Relaxed structures from a DFT study of Ta substituting for Sc at the Σ3 (112)[1-10] symmetric tilt grain boundary in L12 Al3Sc

They can include metastable forms and reference structures, such as a clean host or a free molecule. Learned potentials proposed many of the starting structures, and made any amorphous part.

A periodic cell (Al180Sc59Ta), relaxed in r2SCAN with the first 40 atoms held:
240
Lattice="11.5587 7.0782 0 -11.5587 7.0782 0 0 0 25.6101" pbc="T T T"
Sc 0 2.244 0.125
Sc 0 9.322 0.125
Al -7.167 4.613 0.354
Al -4.392 4.613 0.354
Al 4.392 4.613 0.354
Al 7.167 4.613 0.354
Al -1.486 4.699 0.416
Al 1.485 4.699 0.416
Al -1.486 11.777 0.416
Al 1.485 11.777 0.416
Sc -2.957 2.21 0.86
Sc 2.957 2.21 0.86
Al -5.78 9.195 0.866
Al 5.779 9.195 0.866
Sc -2.957 9.288 0.86
Sc 2.957 9.288 0.86
Al -10.169 7.025 1.826
Al -1.39 7.025 1.826
Al 1.39 7.025 1.826
Al 10.169 7.025 1.826
Al -7.186 6.944 1.862
Al -4.374 6.944 1.862
Al 4.373 6.943 1.862
Al 7.185 6.943 1.862
Al -5.78 4.835 23.697
Sc -2.883 4.805 23.654
Sc 2.883 4.805 23.654
Al 5.779 4.835 23.697
Sc -2.883 11.883 23.654
Sc 2.883 11.883 23.654
Al 0 4.733 23.753
Al 0 11.811 23.753
Al -9.997 7.127 24.718
Al -1.562 7.127 24.718
Al 1.562 7.127 24.718
Al 9.997 7.127 24.718
Al -7.208 7.172 24.718
Al -4.351 7.172 24.718
Al 4.351 7.172 24.718
Al 7.208 7.172 24.718
Al -2.899 4.573 2.747
Al 2.902 4.572 2.745
Al -2.9 11.651 2.746
Al 2.902 11.65 2.746
Sc -5.778 4.563 2.78
Sc 0.002 4.617 2.781
Sc 5.78 4.564 2.78
Sc 0.001 11.695 2.781
Al -1.422 2.221 3.411
Al 1.424 2.222 3.413
Al -1.423 9.299 3.411
Al 1.424 9.3 3.412
Al -7.221 9.28 3.474
Al -4.336 9.281 3.475
Al 4.336 9.279 3.472
Al 7.224 9.28 3.473
Sc -8.673 6.967 4.36
Al -5.778 6.964 4.359
Sc -2.883 6.969 4.362
Al 0 6.985 4.353
Sc 2.885 6.966 4.359
Al 5.78 6.963 4.357
Sc 8.677 6.968 4.36
Al 0.003 14.063 4.353
Al -7.223 4.613 5.232
Al -4.331 4.614 5.231
Al -1.442 4.624 5.227
Al 1.447 4.622 5.224
Al 4.337 4.613 5.231
Al 7.227 4.613 5.23
Al -1.442 11.702 5.225
Al 1.446 11.701 5.226
Al -2.879 2.255 5.99
Sc 0.002 2.259 5.982
Al 2.885 2.255 5.994
Sc -5.777 9.318 6.009
Al -2.881 9.333 5.993
Sc 0 9.338 5.982
Al 2.883 9.335 5.991
Sc 5.781 9.318 6.001
Al -10.115 6.97 6.874
Al -7.229 6.957 6.866
Al -4.327 6.957 6.866
Al -1.439 6.972 6.874
Al 1.44 6.969 6.872
Al 4.329 6.957 6.862
Al 7.233 6.958 6.862
Al 10.123 6.97 6.872
Al -5.777 4.595 7.756
Sc -2.891 4.615 7.769
Al 0.003 4.62 7.753
Sc 2.896 4.613 7.761
Al 5.782 4.598 7.754
Sc -2.891 11.691 7.761
Al 0.002 11.699 7.753
Sc 2.896 11.692 7.77
Al -1.428 2.247 8.483
Al 1.44 2.249 8.492
Al -7.229 9.305 8.485
Al -4.326 9.305 8.487
Al -1.435 9.327 8.492
Al 1.433 9.326 8.485
Al 4.329 9.301 8.474
Al 7.232 9.302 8.476
Sc -5.778 6.952 9.34
Sc 5.781 6.954 9.342
Al -8.653 6.962 9.393
Al -2.901 6.963 9.393
Sc 0.001 6.983 9.408
Al 2.904 6.959 9.386
Al 8.66 6.959 9.386
Sc 0.003 14.061 9.409
Al -1.487 4.698 10.372
Al 1.504 4.696 10.376
Al -1.497 11.774 10.375
Al 1.493 11.776 10.372
Al -7.198 4.666 10.488
Al -4.354 4.666 10.487
Al 4.366 4.667 10.469
Al 7.199 4.668 10.468
Sc -2.876 2.281 10.853
Sc 2.9 2.281 10.879
Al -5.777 9.327 10.913
Al 5.781 9.331 10.895
Sc -2.894 9.36 10.878
Sc 2.881 9.359 10.854
Al 0.009 2.346 10.955
Al -0.006 9.425 10.954
Al -10 7.032 11.915
Al -7.202 6.985 11.923
Al -4.353 6.984 11.921
Al -1.555 7.031 11.915
Al 1.556 7.034 11.915
Al 4.349 6.994 11.913
Al 7.214 6.993 11.911
Al 10.006 7.032 11.915
Sc 0.003 4.827 12.925
Sc 0.004 11.905 12.925
Al -1.481 2.376 13.228
Al 1.496 2.371 13.238
Al -1.488 9.448 13.236
Al -7.135 9.543 13.203
Al -4.42 9.541 13.203
Al 1.487 9.456 13.229
Al 4.392 9.538 13.165
Al 7.171 9.538 13.164
Sc -2.959 4.869 13.669
Sc 2.96 4.862 13.654
Al 5.782 4.935 13.677
Al -5.778 4.957 13.684
Sc -2.956 11.939 13.653
Sc 2.962 11.946 13.671
Al -10.163 7.125 14.632
Al -1.391 7.126 14.633
Al 1.393 7.122 14.63
Al 10.169 7.123 14.63
Al -7.173 7.21 14.675
Al -4.382 7.209 14.675
Al 4.382 7.19 14.657
Al 7.18 7.188 14.656
Al -2.898 2.497 15.553
Sc 0.013 2.45 15.589
Al 2.932 2.494 15.558
Ta -5.778 9.528 15.62
Sc -0.011 9.529 15.59
Al -2.929 9.571 15.556
Al 2.9 9.575 15.555
Sc 5.781 9.575 15.586
Al -1.421 4.845 16.217
Al 1.436 4.843 16.215
Al -1.434 11.92 16.215
Al 1.424 11.924 16.217
Al 4.364 4.83 16.253
Al 7.195 4.831 16.251
Al -7.216 4.869 16.273
Al -4.34 4.87 16.272
Al 5.781 7.173 17.149
Al -0.002 0.086 17.158
Sc -8.673 7.179 17.165
Al -5.779 7.201 17.159
Sc -2.885 7.18 17.165
Al 0.002 7.164 17.159
Sc 2.894 7.167 17.154
Sc 8.666 7.168 17.153
Al -1.445 2.447 18.025
Al 1.454 2.451 18.027
Al -7.214 9.536 18.021
Al -4.345 9.537 18.022
Al -1.453 9.53 18.027
Al 1.444 9.524 18.026
Al 4.332 9.535 18.034
Al 7.226 9.534 18.034
Sc -5.779 4.845 18.797
Al -2.88 4.815 18.791
Sc 0.005 4.812 18.779
Al 2.884 4.81 18.783
Sc 5.779 4.83 18.801
Al -2.884 11.888 18.783
Sc -0.003 11.891 18.778
Al 2.88 11.894 18.79
Al -10.12 7.185 19.672
Al -7.227 7.202 19.665
Al -4.331 7.202 19.665
Al -1.44 7.185 19.673
Al 1.441 7.183 19.669
Al 4.329 7.194 19.661
Al 7.229 7.195 19.66
Al 10.117 7.184 19.669
Al -5.78 9.555 20.546
Sc -2.894 2.464 20.566
Al 0.002 2.455 20.552
Sc 2.898 2.465 20.561
Sc -2.899 9.544 20.561
Al -0.002 9.534 20.552
Sc 2.893 9.543 20.567
Al 5.779 9.562 20.555
Al -1.431 4.829 21.283
Al 1.433 4.829 21.282
Al -7.228 4.855 21.276
Al -4.33 4.856 21.274
Al 4.332 4.853 21.277
Al 7.227 4.853 21.276
Al -1.435 11.907 21.282
Al 1.431 11.909 21.283
Sc -5.778 7.206 22.141
Sc 5.78 7.204 22.139
Sc -0.001 0.094 22.209
Al -8.656 7.202 22.19
Al -2.903 7.202 22.188
Sc 0 7.172 22.209
Al 2.903 7.2 22.187
Al 8.655 7.2 22.186
Al -1.494 2.382 23.176
Al 1.493 2.382 23.178
Al -1.495 9.461 23.177
Al 1.492 9.46 23.176
Al -7.2 9.495 23.288
Al -4.36 9.496 23.287
Al 4.359 9.493 23.284
Al 7.198 9.494 23.285

A periodic cell (Al180Sc59Ta), relaxed in r2SCAN with the first 40 atoms held:
240
Lattice="11.5587 7.0782 0 -11.5587 7.0782 0 0 0 25.6101" pbc="T T T"
Sc 0 2.244 0.125
Sc 0 9.322 0.125
Al -7.167 4.613 0.354
Al -4.392 4.613 0.354
Al 4.392 4.613 0.354
Al 7.167 4.613 0.354
Al -1.486 4.699 0.416
Al 1.485 4.699 0.416
Al -1.486 11.777 0.416
Al 1.485 11.777 0.416
Sc -2.957 2.21 0.86
Sc 2.957 2.21 0.86
Al -5.78 9.195 0.866
Al 5.779 9.195 0.866
Sc -2.957 9.288 0.86
Sc 2.957 9.288 0.86
Al -10.169 7.025 1.826
Al -1.39 7.025 1.826
Al 1.39 7.025 1.826
Al 10.169 7.025 1.826
Al -7.186 6.944 1.862
Al -4.374 6.944 1.862
Al 4.373 6.943 1.862
Al 7.185 6.943 1.862
Al -5.78 4.835 23.697
Sc -2.883 4.805 23.654
Sc 2.883 4.805 23.654
Al 5.779 4.835 23.697
Sc -2.883 11.883 23.654
Sc 2.883 11.883 23.654
Al 0 4.733 23.753
Al 0 11.811 23.753
Al -9.997 7.127 24.718
Al -1.562 7.127 24.718
Al 1.562 7.127 24.718
Al 9.997 7.127 24.718
Al -7.208 7.172 24.718
Al -4.351 7.172 24.718
Al 4.351 7.172 24.718
Al 7.208 7.172 24.718
Al -2.899 4.566 2.747
Al 2.901 4.569 2.746
Al -2.899 11.648 2.744
Al 2.903 11.646 2.746
Sc -5.778 4.559 2.779
Sc 0 4.612 2.78
Sc 5.779 4.559 2.779
Sc 0.003 11.691 2.78
Al -1.422 2.215 3.414
Al 1.423 2.217 3.416
Al -1.42 9.293 3.41
Al 1.426 9.295 3.412
Al -7.224 9.274 3.471
Al -4.335 9.275 3.472
Al 4.338 9.274 3.475
Al 7.224 9.275 3.476
Sc -8.674 6.959 4.362
Al -5.779 6.954 4.357
Sc -2.882 6.96 4.358
Al 0.003 6.975 4.354
Sc 2.886 6.96 4.361
Al 5.78 6.956 4.357
Sc 8.676 6.96 4.364
Al 0.002 14.055 4.355
Al -7.221 4.604 5.233
Al -4.33 4.603 5.232
Al -1.443 4.614 5.228
Al 1.444 4.615 5.227
Al 4.333 4.603 5.231
Al 7.226 4.603 5.226
Al -1.439 11.692 5.223
Al 1.451 11.691 5.224
Al -2.88 2.244 5.995
Sc 0 2.249 5.984
Al 2.882 2.246 5.992
Sc -5.78 9.305 5.998
Al -2.878 9.321 5.985
Sc 0.006 9.327 5.976
Al 2.886 9.324 5.994
Sc 5.783 9.306 6.006
Al -7.23 6.944 6.865
Al -4.326 6.943 6.862
Al 4.333 6.941 6.868
Al 7.231 6.943 6.864
Al -10.119 6.954 6.879
Al -1.436 6.956 6.872
Al 1.443 6.957 6.876
Al 10.125 6.958 6.874
Al 5.782 4.581 7.748
Sc -2.889 11.673 7.748
Al -5.777 4.581 7.76
Sc -2.893 4.597 7.775
Al 0.001 4.609 7.757
Sc 2.894 4.598 7.773
Al 0.007 11.686 7.75
Sc 2.9 11.678 7.772
Al -1.431 2.229 8.489
Al 1.432 2.231 8.485
Al -7.226 9.289 8.476
Al -4.326 9.286 8.465
Al -1.424 9.309 8.471
Al 1.435 9.315 8.487
Al 4.333 9.283 8.476
Al 7.229 9.28 8.482
Sc -5.775 6.943 9.341
Al -8.654 6.942 9.394
Al -2.9 6.946 9.389
Al 2.908 6.942 9.392
Sc 5.787 6.929 9.357
Al 8.658 6.933 9.386
Sc 0.001 6.974 9.414
Sc -0.002 14.043 9.43
Al -1.455 11.737 10.31
Al 7.2 4.627 10.402
Al -1.499 4.689 10.391
Al 1.487 4.684 10.381
Al 1.513 11.765 10.407
Al -7.189 4.652 10.495
Al -4.353 4.656 10.507
Al 4.355 4.65 10.511
Sc -2.88 9.354 10.835
Sc -2.887 2.243 10.854
Sc 2.879 2.264 10.852
Al -5.772 9.32 10.89
Sc 2.895 9.337 10.854
Al 5.785 9.317 10.898
Al -0.004 2.345 10.954
Al -0.002 9.415 10.956
Al 7.233 6.902 11.95
Al -10.009 7.029 11.93
Al -7.207 6.988 11.921
Al -4.343 7.001 11.914
Al -1.558 7.045 11.914
Al 1.567 7.026 11.922
Al 4.373 6.979 11.934
Al 9.944 6.975 11.936
Sc -0.003 4.837 12.941
Sc -0.057 11.917 12.949
Al -4.368 9.641 13.149
Al -1.492 2.358 13.217
Al 1.489 2.385 13.225
Al -7.149 9.546 13.154
Al -1.527 9.535 13.22
Al 1.476 9.462 13.22
Al 7.176 9.52 13.158
Al 4.399 9.553 13.163
Sc -2.964 4.876 13.654
Sc 2.984 4.867 13.667
Al -5.782 4.966 13.655
Al 5.836 4.959 13.681
Sc 2.947 11.945 13.659
Ta -2.971 11.958 13.856
Al -10.181 7.127 14.631
Al 1.391 7.134 14.63
Al 10.145 7.112 14.629
Al -4.368 7.246 14.639
Al -1.396 7.161 14.613
Al -7.187 7.216 14.663
Al 4.395 7.215 14.666
Al 7.222 7.21 14.674
Al -2.898 2.516 15.547
Al -2.907 9.618 15.545
Al 2.904 9.589 15.545
Sc -0.008 2.456 15.581
Al 2.901 2.514 15.55
Sc -5.782 9.602 15.583
Sc 0.001 9.551 15.579
Sc 5.793 9.591 15.581
Al -1.419 4.87 16.201
Al 1.422 4.863 16.206
Al -1.426 11.944 16.222
Al 1.428 11.941 16.219
Al -7.222 4.881 16.269
Al -4.337 4.891 16.265
Al 4.339 4.884 16.283
Al 7.223 4.887 16.295
Sc -2.887 7.209 17.143
Al -0.001 7.182 17.149
Al -0.002 0.096 17.153
Sc -8.677 7.197 17.159
Al -5.781 7.203 17.153
Sc 2.887 7.196 17.157
Al 5.784 7.2 17.161
Sc 8.677 7.199 17.176
Al -1.446 2.465 18.028
Al 1.443 2.463 18.024
Al -1.447 9.544 18.026
Al 1.445 9.539 18.025
Al -7.228 9.55 18.033
Al -4.333 9.555 18.036
Al 4.334 9.552 18.027
Al 7.228 9.554 18.037
Sc -5.779 4.849 18.799
Al -2.881 4.834 18.785
Sc 0 4.828 18.776
Al 2.882 4.831 18.791
Sc 5.783 4.849 18.801
Al -2.882 11.906 18.799
Sc -0.003 11.905 18.774
Al 2.881 11.91 18.79
Al -10.119 7.193 19.674
Al -7.232 7.208 19.662
Al -4.326 7.208 19.659
Al -1.441 7.196 19.667
Al 1.439 7.195 19.67
Al 4.326 7.208 19.665
Al 7.233 7.211 19.67
Al 10.119 7.197 19.678
Sc -2.893 2.476 20.571
Al -0.001 2.466 20.553
Sc 2.891 2.473 20.568
Al 0 9.544 20.551
Al -5.78 9.572 20.557
Sc -2.894 9.55 20.569
Sc 2.893 9.552 20.567
Al 5.779 9.572 20.556
Al -1.433 4.84 21.282
Al 1.432 4.84 21.281
Al -7.229 4.863 21.276
Al -4.328 4.865 21.274
Al 4.329 4.863 21.277
Al 7.229 4.862 21.277
Al -1.43 11.916 21.283
Al 1.431 11.916 21.282
Sc -5.779 7.211 22.139
Sc 5.779 7.211 22.14
Sc 0 0.101 22.211
Al -8.656 7.204 22.188
Al -2.903 7.204 22.187
Sc 0 7.18 22.209
Al 2.902 7.205 22.189
Al 8.655 7.206 22.191
Al -1.494 2.385 23.18
Al 1.494 2.384 23.179
Al -1.494 9.463 23.179
Al 1.493 9.463 23.179
Al -7.2 9.495 23.289
Al -4.361 9.497 23.286
Al 4.357 9.495 23.289
Al 7.198 9.496 23.288

A periodic cell (Al180Sc59Ta), relaxed in r2SCAN with the first 40 atoms held:
240
Lattice="11.5587 7.0782 0 -11.5587 7.0782 0 0 0 25.6101" pbc="T T T"
Sc 0 2.244 0.125
Sc 0 9.322 0.125
Al -7.167 4.613 0.354
Al -4.392 4.613 0.354
Al 4.392 4.613 0.354
Al 7.167 4.613 0.354
Al -1.486 4.699 0.416
Al 1.485 4.699 0.416
Al -1.486 11.777 0.416
Al 1.485 11.777 0.416
Sc -2.957 2.21 0.86
Sc 2.957 2.21 0.86
Al -5.78 9.195 0.866
Al 5.779 9.195 0.866
Sc -2.957 9.288 0.86
Sc 2.957 9.288 0.86
Al -10.169 7.025 1.826
Al -1.39 7.025 1.826
Al 1.39 7.025 1.826
Al 10.169 7.025 1.826
Al -7.186 6.944 1.862
Al -4.374 6.944 1.862
Al 4.373 6.943 1.862
Al 7.185 6.943 1.862
Al -5.78 4.835 23.697
Sc -2.883 4.805 23.654
Sc 2.883 4.805 23.654
Al 5.779 4.835 23.697
Sc -2.883 11.883 23.654
Sc 2.883 11.883 23.654
Al 0 4.733 23.753
Al 0 11.811 23.753
Al -9.997 7.127 24.718
Al -1.562 7.127 24.718
Al 1.562 7.127 24.718
Al 9.997 7.127 24.718
Al -7.208 7.172 24.718
Al -4.351 7.172 24.718
Al 4.351 7.172 24.718
Al 7.208 7.172 24.718
Al -2.899 4.571 2.746
Al 2.902 4.571 2.745
Al -2.899 11.649 2.747
Al 2.902 11.65 2.746
Sc -5.779 4.562 2.779
Sc 0.001 4.616 2.781
Sc 5.781 4.562 2.779
Sc 0.001 11.694 2.781
Al -1.423 2.219 3.41
Al 1.424 2.22 3.411
Al -1.422 9.297 3.41
Al 1.424 9.299 3.411
Al -7.222 9.278 3.473
Al -4.335 9.279 3.474
Al 4.337 9.278 3.473
Al 7.224 9.279 3.474
Sc -8.674 6.966 4.361
Al -5.779 6.96 4.357
Sc -2.883 6.965 4.359
Al 0.001 6.983 4.352
Sc 2.886 6.965 4.358
Al 5.78 6.96 4.358
Sc 8.677 6.966 4.361
Al 0.002 14.059 4.354
Al -7.223 4.61 5.233
Al -4.331 4.609 5.229
Al -1.443 4.621 5.225
Al 1.447 4.62 5.224
Al 4.335 4.609 5.231
Al 7.228 4.61 5.231
Al -1.441 11.701 5.227
Al 1.445 11.7 5.227
Al -2.88 2.253 5.99
Sc 0.001 2.255 5.978
Al 2.884 2.254 5.991
Sc -5.776 9.312 6.003
Al -2.879 9.332 5.989
Sc 0.001 9.337 5.977
Al 2.882 9.332 5.99
Sc 5.78 9.312 6.004
Al -4.327 6.95 6.862
Al 4.33 6.949 6.862
Al -10.118 6.965 6.877
Al -7.231 6.951 6.865
Al -1.436 6.967 6.865
Al 1.44 6.966 6.865
Al 7.234 6.951 6.865
Al 10.122 6.966 6.877
Al 0.001 4.616 7.746
Al -5.776 4.588 7.754
Sc -2.889 4.608 7.769
Sc 2.893 4.609 7.768
Al 5.781 4.589 7.754
Sc -2.892 11.687 7.772
Al 0.002 11.698 7.757
Sc 2.897 11.687 7.772
Al -1.43 2.249 8.481
Al 1.434 2.25 8.482
Al -7.228 9.295 8.475
Al -4.326 9.295 8.48
Al -1.429 9.322 8.478
Al 1.434 9.322 8.479
Al 4.329 9.293 8.479
Al 7.231 9.295 8.477
Sc -5.779 6.945 9.34
Sc 5.783 6.945 9.339
Al -2.903 6.948 9.387
Al 2.906 6.947 9.385
Al -8.655 6.957 9.391
Sc 0.002 6.981 9.398
Al 8.66 6.957 9.392
Sc 0.002 14.073 9.421
Al -1.502 4.702 10.363
Al 1.506 4.703 10.362
Al -1.492 11.779 10.386
Al 1.497 11.778 10.386
Al -7.201 4.658 10.504
Al -4.361 4.656 10.48
Al 4.369 4.655 10.473
Al 7.207 4.658 10.502
Sc -2.881 2.276 10.854
Sc 2.885 2.277 10.856
Al -5.776 9.316 10.894
Sc -2.871 9.337 10.855
Sc 2.875 9.336 10.857
Al 5.78 9.315 10.895
Al 0.001 9.433 10.944
Al 0.002 2.386 10.951
Al -7.206 6.991 11.918
Al -4.343 6.971 11.915
Al -1.524 7.008 11.911
Al 1.526 7.01 11.911
Al 4.348 6.971 11.917
Al 7.211 6.989 11.916
Al -10.009 7.057 11.928
Al 10.014 7.056 11.927
Ta 0.005 4.817 12.706
Sc 0.003 11.917 12.936
Al -1.449 2.452 13.227
Al 1.454 2.45 13.228
Al -1.473 9.441 13.224
Al 1.478 9.439 13.226
Al -7.172 9.545 13.162
Al -4.393 9.546 13.155
Al 4.397 9.545 13.155
Al 7.176 9.548 13.162
Sc -2.902 4.859 13.637
Sc 2.905 4.857 13.637
Al -5.766 4.964 13.662
Al 5.77 4.963 13.664
Sc 2.955 11.95 13.659
Sc -2.952 11.952 13.659
Al -1.35 7.084 14.607
Al 1.351 7.081 14.606
Al -10.169 7.155 14.63
Al 10.172 7.158 14.63
Al -7.175 7.213 14.663
Al -4.355 7.21 14.651
Al 4.358 7.21 14.651
Al 7.179 7.213 14.662
Al -2.899 2.502 15.544
Al 2.901 2.5 15.545
Al -2.898 9.593 15.546
Al 2.9 9.592 15.547
Sc 0.001 2.472 15.603
Sc 0.001 9.525 15.581
Sc -5.771 9.589 15.581
Sc 5.774 9.59 15.58
Al -1.419 11.938 16.207
Al 1.421 11.94 16.206
Al -1.437 4.835 16.251
Al 1.44 4.835 16.25
Al -7.224 4.875 16.271
Al -4.34 4.874 16.265
Al 4.341 4.873 16.265
Al 7.226 4.876 16.271
Sc -2.876 7.183 17.142
Sc 2.877 7.181 17.142
Al 0 0.096 17.155
Sc -8.672 7.189 17.16
Al -5.774 7.192 17.155
Al 0 7.165 17.155
Al 5.776 7.191 17.153
Sc 8.674 7.19 17.159
Al 1.446 2.45 18.039
Al -1.446 2.452 18.038
Al -7.226 9.546 18.028
Al -4.331 9.542 18.03
Al -1.445 9.532 18.019
Al 1.445 9.53 18.02
Al 4.329 9.541 18.028
Al 7.226 9.547 18.029
Sc -5.783 4.84 18.802
Al -2.883 4.822 18.79
Sc 0.001 4.816 18.788
Al 2.884 4.824 18.79
Sc 5.783 4.84 18.801
Al -2.881 11.902 18.788
Sc 0.001 11.898 18.776
Al 2.881 11.903 18.789
Al -10.119 7.188 19.675
Al -7.23 7.202 19.663
Al -4.323 7.2 19.659
Al -1.441 7.189 19.669
Al 1.441 7.187 19.669
Al 4.324 7.199 19.658
Al 7.23 7.203 19.662
Al 10.119 7.189 19.674
Al 0 9.537 20.547
Sc -2.897 2.468 20.571
Al 0 2.458 20.556
Sc 2.896 2.468 20.571
Sc -2.892 9.547 20.564
Sc 2.892 9.547 20.564
Al -5.777 9.566 20.554
Al 5.776 9.565 20.555
Al -1.434 4.834 21.284
Al 1.433 4.835 21.284
Al -7.231 4.859 21.276
Al -4.331 4.858 21.276
Al 4.332 4.858 21.277
Al 7.231 4.859 21.274
Al -1.432 11.911 21.282
Al 1.432 11.913 21.281
Sc -5.778 7.208 22.139
Sc 5.779 7.208 22.138
Sc 0 0.097 22.212
Al -8.655 7.201 22.189
Al -2.903 7.203 22.188
Sc 0 7.175 22.206
Al 2.903 7.202 22.189
Al 8.655 7.202 22.188
Al -1.495 2.383 23.18
Al 1.494 2.383 23.18
Al -1.494 9.462 23.176
Al 1.493 9.461 23.177
Al -7.199 9.494 23.288
Al -4.359 9.495 23.281
Al 4.357 9.494 23.282
Al 7.197 9.495 23.288
